Relaxed structures from a DFT study of these cases:
- Ga in place of one N atom in the top plane of the N-terminated ε-TaN(10-11) surface
- Ga in place of one N atom 0.8 Å below the N-terminated ε-TaN(10-11) surface
- Ga in place of one N atom 2.4 Å below the N-terminated ε-TaN(10-11) surface
- Ga in place of one N atom 4.8 Å below the N-terminated ε-TaN(10-11) surface

They can include metastable forms, forms that only their symmetry keeps from distorting, and reference structures, such as a clean host or a free molecule. Many lattices were held, and may come from another functional. Learned potentials proposed many of the starting structures, and made any amorphous part.

A slab (1 Ga, 44 N and 45 Ta atoms), relaxed in rev-vdW-DF2 with the first 33 atoms held:
90
Lattice="9.488 0 0 -3.4012 8.8574 0 0 0 25.2" pbc="T T F"
N 0.359 2.33 5.5
N 5.551 5.282 5.5
N 1.255 8.235 5.5
Ta 6.535 0.306 6.053
Ta 2.239 3.258 6.053
Ta -2.057 6.211 6.053
Ta 0.359 0.523 6.462
N 7.238 2.316 6.462
Ta 5.551 3.475 6.462
N 2.942 5.268 6.462
Ta 1.254 6.428 6.462
N -1.355 8.221 6.462
Ta 3.671 0.74 6.87
Ta -0.625 3.692 6.87
Ta 4.566 6.645 6.87
N 3.864 2.828 7.423
N -0.433 5.78 7.423
N 4.759 8.732 7.423
N 5.551 0.68 7.949
N 1.254 3.633 7.949
N 6.446 6.585 7.949
Ta 7.431 1.608 8.502
Ta 3.134 4.561 8.502
Ta -1.162 7.513 8.502
N 2.942 0.666 8.91
Ta 1.254 1.825 8.91
N -1.355 3.619 8.91
Ta 6.446 4.778 8.91
N 3.837 6.571 8.91
Ta 2.15 7.73 8.91
Ta 4.566 2.043 9.318
Ta 0.27 4.995 9.318
Ta 5.462 7.948 9.318
N -0.429 1.181 9.876
N 4.763 4.13 9.878
N 0.466 7.083 9.879
N 6.445 1.983 10.406
N 2.147 4.931 10.406
N -2.144 7.885 10.404
Ta 4.027 5.864 10.948
Ta 8.329 2.919 10.955
Ta -0.262 8.822 10.951
Ta 6.447 0.177 11.357
N 3.84 1.974 11.372
Ta 2.154 3.128 11.365
N -0.457 4.923 11.377
Ta -2.14 6.081 11.362
N 4.73 7.877 11.357
Ta 0.277 0.399 11.765
Ta 5.466 3.353 11.779
Ta 1.165 6.299 11.778
N 0.469 2.489 12.328
N 5.659 5.441 12.322
N 1.363 8.393 12.323
N 3.043 6.232 12.849
N 2.16 0.332 12.851
N 7.348 3.3 12.856
Ta 4.04 1.269 13.426
Ta -0.261 4.216 13.441
Ta 4.917 7.168 13.396
N 9.032 0.317 13.777
Ta 7.361 1.485 13.798
N 4.743 3.277 13.822
Ta 3.045 4.423 13.822
N 0.44 6.213 13.821
Ta -1.243 7.384 13.815
Ta 1.172 1.679 14.23
Ta 6.355 4.666 14.24
Ta 2.063 7.601 14.225
N 6.523 6.749 14.718
N 5.676 0.846 14.756
N 1.355 3.772 14.786
N 3.065 1.593 15.311
N 3.928 7.509 15.284
N -1.254 4.578 15.363
Ta 5.792 8.526 15.822
Ta 4.964 2.652 15.891
Ta 0.672 5.582 15.902
Ta 8.207 2.697 16.222
Ta 3.882 5.665 16.237
Ta -0.337 8.575 16.213
N 0.424 1.59 16.272
N 5.61 4.648 16.293
N 1.375 7.563 16.282
Ta -2.266 6.138 16.548
Ta 6.379 0.155 16.56
Ta 2.101 3.036 16.589
N 6.549 2.048 17.121
N 2.24 4.948 17.134
Ga -1.977 8.19 18.265

A slab (1 Ga, 44 N and 45 Ta atoms), relaxed in rev-vdW-DF2 with the first 33 atoms held:
90
Lattice="9.488 0 0 -3.4012 8.8574 0 0 0 25.2" pbc="T T F"
N 0.359 2.33 5.5
N 5.551 5.282 5.5
N 1.255 8.235 5.5
Ta 6.535 0.306 6.053
Ta 2.239 3.258 6.053
Ta -2.057 6.211 6.053
Ta 0.359 0.523 6.462
N 7.238 2.316 6.462
Ta 5.551 3.475 6.462
N 2.942 5.268 6.462
Ta 1.254 6.428 6.462
N -1.355 8.221 6.462
Ta 3.671 0.74 6.87
Ta -0.625 3.692 6.87
Ta 4.566 6.645 6.87
N 3.864 2.828 7.423
N -0.433 5.78 7.423
N 4.759 8.732 7.423
N 5.551 0.68 7.949
N 1.254 3.633 7.949
N 6.446 6.585 7.949
Ta 7.431 1.608 8.502
Ta 3.134 4.561 8.502
Ta -1.162 7.513 8.502
N 2.942 0.666 8.91
Ta 1.254 1.825 8.91
N -1.355 3.619 8.91
Ta 6.446 4.778 8.91
N 3.837 6.571 8.91
Ta 2.15 7.73 8.91
Ta 4.566 2.043 9.318
Ta 0.27 4.995 9.318
Ta 5.462 7.948 9.318
N -0.43 1.181 9.876
N 4.763 4.13 9.877
N 0.467 7.083 9.88
N 6.446 1.982 10.405
N 2.146 4.931 10.405
N -2.144 7.884 10.403
Ta 4.025 5.864 10.947
Ta 8.328 2.92 10.954
Ta -0.261 8.821 10.951
Ta 6.447 0.177 11.359
N 3.842 1.973 11.371
Ta 2.155 3.128 11.364
N -0.457 4.923 11.38
Ta -2.139 6.082 11.361
N 4.729 7.875 11.358
Ta 0.279 0.397 11.762
Ta 5.466 3.351 11.777
Ta 1.164 6.299 11.782
N 0.468 2.491 12.322
N 5.657 5.439 12.319
N 1.364 8.391 12.328
N 2.162 0.334 12.847
N 7.348 3.295 12.857
N 3.041 6.232 12.854
Ta 4.045 1.27 13.426
Ta -0.262 4.215 13.446
Ta 4.915 7.163 13.393
N 9.038 0.317 13.774
Ta 7.368 1.484 13.799
N 4.742 3.276 13.818
Ta 3.044 4.421 13.821
N 0.438 6.215 13.831
Ta -1.243 7.387 13.818
Ta 1.184 1.686 14.214
Ta 6.351 4.66 14.238
Ta 2.06 7.607 14.231
N 6.524 6.732 14.706
N 5.683 0.845 14.764
N 1.354 3.771 14.785
N 3.077 1.584 15.308
N 3.922 7.508 15.285
N -1.259 4.585 15.373
Ta 5.801 8.494 15.814
Ta 4.979 2.646 15.89
Ta 0.674 5.594 15.915
N 0.448 1.584 16.219
Ta 8.216 2.697 16.235
Ta 3.896 5.665 16.239
Ta -0.39 8.584 16.224
N 5.629 4.641 16.302
N 1.338 7.59 16.286
Ta -2.261 6.13 16.523
Ta 6.386 0.144 16.566
Ta 2.109 3.032 16.614
N 6.554 2.047 17.119
N 2.258 4.962 17.127
Ga 1.165 0.715 18.145

A slab (1 Ga, 44 N and 45 Ta atoms), relaxed in rev-vdW-DF2 with the first 33 atoms held:
90
Lattice="9.488 0 0 -3.4012 8.8574 0 0 0 25.2" pbc="T T F"
N 0.359 2.33 5.5
N 5.551 5.282 5.5
N 1.255 8.235 5.5
Ta 6.535 0.306 6.053
Ta 2.239 3.258 6.053
Ta -2.057 6.211 6.053
Ta 0.359 0.523 6.462
N 7.238 2.316 6.462
Ta 5.551 3.475 6.462
N 2.942 5.268 6.462
Ta 1.254 6.428 6.462
N -1.355 8.221 6.462
Ta 3.671 0.74 6.87
Ta -0.625 3.692 6.87
Ta 4.566 6.645 6.87
N 3.864 2.828 7.423
N -0.433 5.78 7.423
N 4.759 8.732 7.423
N 5.551 0.68 7.949
N 1.254 3.633 7.949
N 6.446 6.585 7.949
Ta 7.431 1.608 8.502
Ta 3.134 4.561 8.502
Ta -1.162 7.513 8.502
N 2.942 0.666 8.91
Ta 1.254 1.825 8.91
N -1.355 3.619 8.91
Ta 6.446 4.778 8.91
N 3.837 6.571 8.91
Ta 2.15 7.73 8.91
Ta 4.566 2.043 9.318
Ta 0.27 4.995 9.318
Ta 5.462 7.948 9.318
N -0.429 1.181 9.874
N 4.762 4.13 9.877
N 0.466 7.082 9.879
N 6.447 1.981 10.407
N 2.146 4.933 10.406
N -2.143 7.884 10.401
Ta 4.024 5.865 10.946
Ta -0.261 8.821 10.949
Ta 8.329 2.918 10.957
Ta 6.447 0.176 11.361
N 3.842 1.974 11.37
Ta 2.157 3.132 11.369
N -0.462 4.924 11.379
Ta -2.146 6.08 11.357
N 4.73 7.877 11.353
Ta 0.283 0.399 11.76
Ta 5.466 3.35 11.778
Ta 1.161 6.3 11.783
N 0.471 2.494 12.327
N 5.652 5.435 12.315
N 1.362 8.393 12.326
N 2.166 0.334 12.841
N 7.35 3.288 12.86
N 3.037 6.239 12.851
Ta 4.05 1.272 13.423
Ta -0.264 4.22 13.449
Ta 4.908 7.167 13.388
N 9.044 0.315 13.765
Ta 7.365 1.477 13.817
N 4.74 3.278 13.827
Ta 3.045 4.43 13.811
N 0.429 6.226 13.831
Ta -1.256 7.385 13.822
Ta 1.195 1.681 14.217
Ta 6.358 4.651 14.228
Ta 2.047 7.626 14.235
N 6.511 6.72 14.712
N 5.672 0.84 14.78
N 1.359 3.788 14.779
N 3.08 1.587 15.308
N 3.922 7.501 15.251
N -1.259 4.567 15.38
Ta 5.841 8.526 15.792
Ta 4.974 2.627 15.888
Ta 0.65 5.61 15.926
Ta 8.237 2.68 16.23
Ta -0.468 8.573 16.187
N 0.521 1.582 16.3
N 5.603 4.619 16.251
Ta 3.893 5.694 16.304
N 1.277 7.618 16.261
Ta 6.461 0.073 16.61
Ta 2.084 3.082 16.566
Ta 7.126 6.094 16.581
N 6.581 2.017 17.109
N 2.201 4.974 17.141
Ga 5.061 7.398 18.092

A slab (1 Ga, 44 N and 45 Ta atoms), relaxed in rev-vdW-DF2 with the first 33 atoms held:
90
Lattice="9.488 0 0 -3.4012 8.8574 0 0 0 25.2" pbc="T T F"
N 0.359 2.33 5.5
N 5.551 5.282 5.5
N 1.255 8.235 5.5
Ta 6.535 0.306 6.053
Ta 2.239 3.258 6.053
Ta -2.057 6.211 6.053
Ta 0.359 0.523 6.462
N 7.238 2.316 6.462
Ta 5.551 3.475 6.462
N 2.942 5.268 6.462
Ta 1.254 6.428 6.462
N -1.355 8.221 6.462
Ta 3.671 0.74 6.87
Ta -0.625 3.692 6.87
Ta 4.566 6.645 6.87
N 3.864 2.828 7.423
N -0.433 5.78 7.423
N 4.759 8.732 7.423
N 5.551 0.68 7.949
N 1.254 3.633 7.949
N 6.446 6.585 7.949
Ta 7.431 1.608 8.502
Ta 3.134 4.561 8.502
Ta -1.162 7.513 8.502
N 2.942 0.666 8.91
Ta 1.254 1.825 8.91
N -1.355 3.619 8.91
Ta 6.446 4.778 8.91
N 3.837 6.571 8.91
Ta 2.15 7.73 8.91
Ta 4.566 2.043 9.318
Ta 0.27 4.995 9.318
Ta 5.462 7.948 9.318
N -0.429 1.178 9.88
N 4.762 4.133 9.876
N 0.468 7.082 9.878
N 6.448 1.981 10.402
N 2.15 4.934 10.407
N -2.15 7.883 10.407
Ta 8.33 2.918 10.95
Ta -0.269 8.816 10.946
Ta 4.032 5.87 10.957
Ta 6.455 0.176 11.359
N 3.835 1.968 11.355
Ta 2.15 3.13 11.359
N -0.458 4.929 11.369
Ta -2.148 6.08 11.368
N 4.734 7.874 11.38
Ta 0.266 0.394 11.782
Ta 5.467 3.347 11.763
Ta 1.172 6.303 11.779
N 0.465 2.491 12.325
N 5.656 5.437 12.332
N 1.369 8.389 12.317
N 2.141 0.331 12.846
N 7.354 3.301 12.847
N 3.057 6.239 12.864
Ta 4.021 1.248 13.385
Ta -0.263 4.231 13.424
Ta 4.933 7.162 13.452
N 9.026 0.316 13.833
Ta 7.354 1.493 13.812
N 4.739 3.234 13.757
Ta 3.087 4.426 13.805
N 0.44 6.239 13.811
Ta -1.26 7.383 13.817
Ta 1.147 1.705 14.228
Ta 6.356 4.634 14.235
Ta 2.07 7.607 14.239
N 5.654 0.832 14.734
N 1.376 3.809 14.749
N 6.538 6.724 14.811
N 3.013 1.611 15.263
N -1.242 4.605 15.29
N 3.943 7.484 15.376
Ta 4.854 2.613 15.801
Ta 0.68 5.631 15.884
Ta 5.834 8.561 15.92
Ta 3.982 5.572 16.245
Ta -0.408 8.648 16.225
N 0.423 1.709 16.281
Ta 8.177 2.776 16.258
N 1.337 7.619 16.289
Ta 6.349 0.199 16.549
Ta 2.068 3.123 16.544
Ta -2.092 6.094 16.61
N 6.43 2.158 17.131
N 2.279 5.046 17.079
N -2.05 7.997 17.154
Ga 5.949 4.177 17.732

A slab (1 Ga, 44 N and 45 Ta atoms), relaxed in rev-vdW-DF2 with the first 33 atoms held:
90
Lattice="9.488 0 0 -3.4012 8.8574 0 0 0 25.2" pbc="T T F"
N 0.359 2.33 5.5
N 5.551 5.282 5.5
N 1.255 8.235 5.5
Ta 6.535 0.306 6.053
Ta 2.239 3.258 6.053
Ta -2.057 6.211 6.053
Ta 0.359 0.523 6.462
N 7.238 2.316 6.462
Ta 5.551 3.475 6.462
N 2.942 5.268 6.462
Ta 1.254 6.428 6.462
N -1.355 8.221 6.462
Ta 3.671 0.74 6.87
Ta -0.625 3.692 6.87
Ta 4.566 6.645 6.87
N 3.864 2.828 7.423
N -0.433 5.78 7.423
N 4.759 8.732 7.423
N 5.551 0.68 7.949
N 1.254 3.633 7.949
N 6.446 6.585 7.949
Ta 7.431 1.608 8.502
Ta 3.134 4.561 8.502
Ta -1.162 7.513 8.502
N 2.942 0.666 8.91
Ta 1.254 1.825 8.91
N -1.355 3.619 8.91
Ta 6.446 4.778 8.91
N 3.837 6.571 8.91
Ta 2.15 7.73 8.91
Ta 4.566 2.043 9.318
Ta 0.27 4.995 9.318
Ta 5.462 7.948 9.318
N -0.428 1.179 9.884
N 4.768 4.133 9.879
N 0.468 7.08 9.869
N 6.443 1.983 10.406
N 2.154 4.916 10.399
N -2.154 7.885 10.406
Ta -0.256 8.836 10.925
Ta 8.322 2.912 10.959
Ta 4.041 5.861 10.958
Ta 6.446 0.178 11.36
N 3.842 1.986 11.359
Ta 2.144 3.119 11.365
N -0.46 4.912 11.375
Ta -2.148 6.079 11.379
N 4.726 7.876 11.364
Ta 0.25 0.395 11.792
Ta 5.46 3.355 11.787
Ta 1.191 6.284 11.756
N 0.456 2.485 12.342
N 1.36 8.388 12.306
N 5.654 5.433 12.367
N 2.15 0.419 12.786
N 3.042 6.225 12.846
N 7.344 3.275 12.861
Ta 4.018 1.265 13.414
Ta 4.858 7.208 13.433
Ta -0.277 4.193 13.455
Ta -0.991 7.443 13.562
Ta 7.3 1.482 13.841
N 4.723 3.242 13.827
Ta 3.054 4.417 13.816
N 0.519 6.14 13.801
N 8.963 0.341 13.881
Ta 2.028 7.592 14.231
Ta 1.124 1.67 14.267
Ta 6.373 4.546 14.306
N 5.6 0.818 14.783
N 1.369 3.757 14.769
Ga 6.749 6.903 15.019
N 2.98 1.514 15.335
N 3.836 7.522 15.339
N -1.236 4.457 15.423
Ta 4.864 2.596 15.917
Ta 0.651 5.552 15.911
Ta -0.632 8.432 16.143
Ta 5.57 8.716 16.078
Ta 3.92 5.643 16.207
Ta 8.077 2.643 16.345
N 1.202 7.565 16.276
N 0.415 1.71 16.398
N 5.615 4.508 16.366
Ta 6.23 0.11 16.616
Ta 2.085 3.073 16.576
Ta 7.296 5.662 16.972
N 2.252 4.991 17.104
N 6.366 1.99 17.203
N -2.256 7.684 17.153

A slab (1 Ga, 44 N and 45 Ta atoms), relaxed in rev-vdW-DF2 with the first 33 atoms held:
90
Lattice="9.488 0 0 -3.4012 8.8574 0 0 0 25.2" pbc="T T F"
N 0.359 2.33 5.5
N 5.551 5.282 5.5
N 1.255 8.235 5.5
Ta 6.535 0.306 6.053
Ta 2.239 3.258 6.053
Ta -2.057 6.211 6.053
Ta 0.359 0.523 6.462
N 7.238 2.316 6.462
Ta 5.551 3.475 6.462
N 2.942 5.268 6.462
Ta 1.254 6.428 6.462
N -1.355 8.221 6.462
Ta 3.671 0.74 6.87
Ta -0.625 3.692 6.87
Ta 4.566 6.645 6.87
N 3.864 2.828 7.423
N -0.433 5.78 7.423
N 4.759 8.732 7.423
N 5.551 0.68 7.949
N 1.254 3.633 7.949
N 6.446 6.585 7.949
Ta 7.431 1.608 8.502
Ta 3.134 4.561 8.502
Ta -1.162 7.513 8.502
N 2.942 0.666 8.91
Ta 1.254 1.825 8.91
N -1.355 3.619 8.91
Ta 6.446 4.778 8.91
N 3.837 6.571 8.91
Ta 2.15 7.73 8.91
Ta 4.566 2.043 9.318
Ta 0.27 4.995 9.318
Ta 5.462 7.948 9.318
N -0.438 1.165 9.895
N 4.765 4.13 9.89
N 0.467 7.089 9.883
N 6.427 1.964 10.403
N 2.151 5.024 10.361
N -2.139 7.858 10.393
Ta 8.234 2.981 10.932
Ta 4.027 5.871 10.962
Ta -0.265 8.794 10.979
Ta 2.416 3.202 11.146
Ta 6.446 0.167 11.38
N 3.918 1.896 11.389
N -0.508 4.967 11.39
Ta -2.182 6.081 11.384
N 4.705 7.84 11.394
Ta 0.288 0.234 11.843
Ta 5.452 3.334 11.81
Ta 1.139 6.302 11.803
Ga 0.609 2.547 12.411
N 5.62 5.421 12.364
N 1.371 8.373 12.352
N 2.174 0.247 12.934
N 7.288 3.318 12.899
N 3.006 6.194 12.888
Ta 4.031 1.221 13.477
Ta 4.881 7.119 13.484
Ta -0.42 4.356 13.551
Ta 7.408 1.48 13.833
Ta 2.963 4.367 13.846
N 9.033 0.215 13.907
N 4.668 3.239 13.862
N 0.444 6.24 13.891
Ta -1.264 7.339 13.899
Ta 6.27 4.629 14.296
Ta 2.041 7.587 14.272
Ta 1.186 1.504 14.471
N 5.686 0.831 14.783
N 6.504 6.701 14.848
N 1.291 3.743 14.879
N 3.078 1.55 15.437
N -1.331 4.541 15.438
N 3.89 7.462 15.353
Ta 4.929 2.615 15.953
Ta 0.632 5.582 15.988
Ta 5.777 8.478 16.009
Ta 8.167 2.657 16.303
Ta 3.828 5.631 16.289
Ta -0.46 8.543 16.338
N 5.554 4.605 16.353
N 1.316 7.571 16.355
N 0.41 1.62 16.478
Ta 6.347 0.113 16.603
Ta 2.045 3.076 16.663
Ta -2.29 6 16.657
N 6.503 2.011 17.176
N 2.184 4.972 17.22
N -2.125 7.885 17.236
